Calculated properties

crystal; symmetry; case; method; computed largest energy gap near the Fermi level [eV]; computed E_gap (HOMO-LUMO) [eV]; experimental value
GeAs2Te4; R-3m, rhombohedral; point defect Au_Ge, sublattice concentration 1/4; HSE06; 0.316; 0.000; -
B3 ZnO; -; -; HSE06; 2.410; 2.410; band gap 3.27 eV (zinc blende)